Simulation summary

compound & symmetry & method & remark & result \\
\hline
Ba2Pt6ZnB & R-3m & r²SCAN & metallic, and in good metals electrons carry most of the heat & bulk over shear modulus 5.20; longitudinal sound speed 2.92 km/s; transverse sound speed 1.14 km/s; mean sound speed 1.29 km/s; Debye temperature 143 K; minimum lattice thermal conductivity 0.40 W/(m K) \\
C4H8N2O2S & P-1 & r2SCAN+rVV10 & - & gap slope with pressure -74.4 meV/GPa; calculated gap slope with log volume 1.00 eV; calculated least direct gap slope with log volume 0.90 eV; hydrostatic bulk modulus 13.5 GPa \\
Y4CuAt5 & C2/m & r2SCAN+rVV10 & - & plasma frequency 0.98 eV; rms Fermi velocity 1.99 ×10⁵ m/s; resistivity times mean free path 107 ×10⁻¹⁶ Ω m²; lowest plasma frequency 0.75 eV; highest plasma frequency 1.19 eV; resistivity times mean free path along best axis 78.0 ×10⁻¹⁶ Ω m² \\
Y2Rh3ZnSi4 & P-4m2 & r²SCAN & - & states at the Fermi level 0.47 per eV per atom \\
α-SrGeO3 & - & r2SCAN shifted to the HSE06 gap & - & onset of direct absorption at 1 per μm 5.53 eV; calculated onset above band gap 0.25 eV; onset of direct absorption at 10 per μm 6.27 eV; direct absorption at 589 nm 0.00 per μm; efficiency of an ideal solar cell 0.5 μm thick by direct absorption 0.0 % \\
Yb(H2PO2)3 & C2/m & r2SCAN+rVV10 & - & formation energy -1.54 eV per atom \\
TiAgZn & P4/nmm & r²SCAN & - & colour CIELAB (L*) 84; colour CIELAB (a*) -2; colour CIELAB (b*) 9; colour CIELAB (C*) 9 \\
CsZnRuF6 & Imma & r²SCAN & - & field gradient Vzz (Cs) -0.43 ×10²¹ V/m²; field gradient's asymmetry (Cs) 0.48; quadrupole coupling size (Cs) 0.036 MHz; highest NQR line (Cs) 0.007 MHz; field gradient Vzz (Zn) -4.17 ×10²¹ V/m²; field gradient's asymmetry (Zn) 0.14 \\
Ni2PdTe3 & P2_1/m & r2SCAN+rVV10 & - & width of hyperbolic range 0.00 eV; mean interband ε2 from 800 to 2500 nm 39 \\
h-YFeO3 & P6_3/mmc & r²SCAN & - & mean spins with what they induce (Fe) 4.73 μB \\
Y5Os2O12 & C2/m & r²SCAN & - & distance to the next valence band of its spin 0.00 eV \\
GeO2 & C2/c & r²SCAN & - & electron density of states mass 0.37 m_e; effective density of conduction states at 300 K 5.7e+18 per cm³; distance to the next conduction band 2.35 eV; hole mass 6.3 m_e; hole density of states mass 8.3 m_e; effective density of valence states at 300 K 6e+20 per cm³ \\
Mg4Rh2PdAu & R-3m & r²SCAN & - & mean interband ε2 from 800 to 2500 nm 35 \\
CaAgScTe3 & Cmcm & r2SCAN+rVV10 shifted to the HSE06 gap & - & refractive index at long wavelengths 3.14; electronic permittivity 9.88; refractive index at 589 nm 3.92; birefringence at long wavelengths 0.074; birefringence at 589 nm 0.443; onset of direct absorption at 1 per μm 1.28 eV \\
MoCr5Si2 & P-4m2 & r²SCAN & - & mean Bader charge (Mo) -0.07 e; mean Bader charge (Cr) 0.36 e; mean Bader charge (Si) -0.87 e \\
Sc4TiRh5 & P4/mmm & r²SCAN & - & plasma frequency 3.61 eV; rms Fermi velocity 3.81 ×10⁵ m/s; resistivity times mean free path 15.5 ×10⁻¹⁶ Ω m²; lowest plasma frequency 3.58 eV; highest plasma frequency 3.69 eV; resistivity times mean free path along best axis 15.3 ×10⁻¹⁶ Ω m² \\